Calculated properties

1. a 4-atom Sn cluster on 4H-SiC(0001), with one H on each top Si atom, unreacted with the surface: r2SCAN+rVV10 (remark: this method missed its lab check) energy of the non-flat (heaped or upright) geometry referenced to the flat-lying geometry 0.23 eV
2. Au_2 on W(110)-(2×1)-O (0.5 ML, threefold hollow sites), unreacted with the surface: r2SCAN+rVV10 (remark: this method missed its lab check) energy of the non-flat (heaped or upright) geometry referenced to the flat-lying geometry 1.51 eV
3. a 4-atom Mn cluster on Si(111), with one CH3 on each top Si atom, unreacted with the surface: r2SCAN+rVV10 (remark: this method missed its lab check; rests on an intact structure that is metastable against reacting with the surface; its magnetic state differs between methods) energy of the non-flat (heaped or upright) geometry referenced to the flat-lying geometry -0.73 eV
4. a 3-atom In cluster on α-cristobalite SiO2(101) with 2.4 OSiMe3 and 2.4 OH per nm², unreacted with the surface: PBEsol (remark: the same calculation in r2SCAN+rVV10 missed its lab check; may include a change of the surface itself; an atom lies within the surface; the flat form isn't level) energy of the non-flat (heaped or upright) geometry referenced to the flat-lying geometry -0.07 eV
5. 4-atom iridium nucleus on the clean monoclinic ZrO$_{2}$($\bar{1}$11) surface, unreacted with the surface: r2SCAN+rVV10 (remark: this method missed its lab check) energy of the non-flat (heaped or upright) geometry referenced to the flat-lying geometry -0.27 eV
6. 5-atom Mn cluster on bare C54 TiSi$_{2}$, (001) face, unreacted with the surface: RPBE (remark: the same calculation in r2SCAN+rVV10 missed its lab check; rests on an intact structure that is metastable against reacting with the surface; the thin slab distorts; the surface is metastable, as it has a lower form) energy of the non-flat (heaped or upright) geometry referenced to the flat-lying geometry 0.27 eV
7. adsorbed platinum cluster of 4 atoms on clean TiC(100), unreacted with the surface: PBEsol (remark: the same calculation in r2SCAN+rVV10 missed its lab check) energy of the non-flat (heaped or upright) geometry referenced to the flat-lying geometry 0.23 eV
8. molybdenum cluster (n = 2) on a monolayer MoTe$_{2}$ support, unreacted with the surface: PBEsol (remark: the same calculation in r2SCAN+rVV10 missed its lab check; the cluster lies on the sheet's other side; rests on an intact structure that is metastable against reacting with the surface) energy of the non-flat (heaped or upright) geometry referenced to the flat-lying geometry -0.06 eV